Computed values

| crystal | symmetry | system | functional | remark | result |
|---|---|---|---|---|---|
| CoRu3NbTi3 | Amm2 | - | N12 | - | density of states within about 0.4 eV of the Fermi level 0.715 states/eV per atom; spin polarisation near the Fermi level 13.25 %; largest spin moment on one atom 1.096 μB |
| TaNbAl2 | P4/mmm | W substituting for Ta, 1 in 8 | DFT (r2SCAN) | - | density of states within about 0.4 eV of the Fermi level 0.462 states/eV per atom |
| Sn3Yb5 | I4/mcm | - | hybrid DFT (HSE06) | - | density of states within about 0.4 eV of the Fermi level 0.618 states/eV per atom |
| TaW3S4Se4 | Pmm2 | neutral Se-on-S antisite (next to 1 Ta and 2 W), 24-atom cell | MS0 | - | density of states within about 0.4 eV of the Fermi level 0.266 states/eV per atom |
| Ca2Rh6B | Fm-3m | neutral Rh vacancy, 36-atom cell | HISS | - | density of states within about 0.4 eV of the Fermi level 0.457 states/eV per atom |
| W5Ta4 | I4/mmm | - | hybrid DFT (HSE06) | - | density of states within about 0.4 eV of the Fermi level 0.587 states/eV per atom |
| epsilon-TaN | P-62m | substitutional Ru impurity at the Ta site (RuTa) (6-fold site), substituted fraction x = 1/18 | DFT (r2SCAN) | - | density of states within about 0.4 eV of the Fermi level 0.166 states/eV per atom |
| Al2GaFe5 | I4/mmm | neutral Fe monovacancy (VFe) (next to 8 Fe), cell size N_atoms = 32 | BEEF-vdW | - | density of states within about 0.4 eV of the Fermi level 0.888 states/eV per atom; spin polarisation near the Fermi level -35.01 %; net spin moment of the cell 26.19 μB; largest spin moment on one atom 2.380 μB |
| HfSc3Mg2 | P4/mmm | - | DFT (PBEsol) | - | density of states within about 0.4 eV of the Fermi level 1.119 states/eV per atom |
| CuIr3 | P4/mmm | - | hybrid DFT (HSE06) | - | density of states within about 0.4 eV of the Fermi level 0.586 states/eV per atom |
| Hf2STe3 | Pm | - | BEEF-vdW | - | density of states within about 0.4 eV of the Fermi level 0.210 states/eV per atom |
| Mo6VTa | P4/mmm | neutral vanadium antisite on the Mo site (site 1 of 3), cell size N_atoms = 32 | BEEF-vdW | - | density of states within about 0.4 eV of the Fermi level 0.574 states/eV per atom |
| B2 AlNi | Pm-3m | substitutional Mn impurity at the Ni site (MnNi), substituted fraction x = 1/16 | DFT (r2SCAN) | - | density of states within about 0.4 eV of the Fermi level 0.482 states/eV per atom |
| Ga3Cu4Ca2Si | P-4m2 | substitutional Au impurity at the Cu site (AuCu) (site 1 of 3), 12.5% Au doping | r²SCAN+SOC | - | density of states within about 0.4 eV of the Fermi level 0.378 states/eV per atom |
| TaVO4 | I-4m2 | substitutional Cd impurity at the vanadium site (Cd(V)), substituted fraction x = 1/5 | r²SCAN+rVV10 | - | density of states within about 0.4 eV of the Fermi level 0.143 states/eV per atom; spin polarisation near the Fermi level 94.64 %; net spin moment of the cell 7 μB; largest spin moment on one atom 1.428 μB |
| Pt9TaY2 | P4/mmm | substitutional Zr impurity at the Y site (ZrY), substituted fraction x = 1/4 | DFT (PBEsol) | - | density of states within about 0.4 eV of the Fermi level 0.250 states/eV per atom |
| AlAuNiHf | P-3m1 | - | hybrid DFT (HSE06) | - | density of states within about 0.4 eV of the Fermi level 0.328 states/eV per atom |
| MoW4Ge5Si5 | Cm | neutral Si monovacancy (VSi) (site 3 of 5), cell size N_atoms = 30 | rev-vdW-DF2 | - | density of states within about 0.4 eV of the Fermi level 0.337 states/eV per atom |
| GaInYLa | P4mm | neutral Y monovacancy (VY), cell size N_atoms = 32 | DFT (PBEsol) | - | density of states within about 0.4 eV of the Fermi level 0.673 states/eV per atom |
| Sr4MoAlO8 | Cmmm | neutral Mo interstitial, 28-atom cell | DFT (r2SCAN) | - | density of states within about 0.4 eV of the Fermi level 0.122 states/eV per atom; spin polarisation near the Fermi level 99.73 %; net spin moment of the cell 8 μB |
| Ir2HfSc2 | P-3m1 | neutral Hf antisite on the Ir site (HfIr), cell size N_atoms = 45 | N12 | - | density of states within about 0.4 eV of the Fermi level 0.694 states/eV per atom |
| AlCu4Sr2Ge3 | P-4m2 | neutral Cu monovacancy (VCu) (site 2 of 3), cell size N_atoms = 30 | hybrid DFT (HSE06) | - | density of states within about 0.4 eV of the Fermi level 0.372 states/eV per atom |
| Sc3Te4 | Pbam | neutral Sc monovacancy (VSc) (site 2 of 2), cell size N_atoms = 28 | MS0 | - | density of states within about 0.4 eV of the Fermi level 0.146 states/eV per atom |
| CoIrAcO6 | P312 | neutral interstitial F (F(i)), cell size N_atoms = 27 | DFT (PBEsol) | doubtful: the average over energy may be far from the value at the Fermi level itself, and can even change the other way | density of states within about 0.4 eV of the Fermi level 0.684 states/eV per atom |